First-principles data

monoclinic nickel rhodium germanide (Ni₃RhGe₄) [Pm] by r2SCAN meta-GGA -> per-atom electron population of the occupied Ge(4p) states 2.8, barycentre of the filled part of the Ge 4p band referenced to the Fermi energy -4.00 eV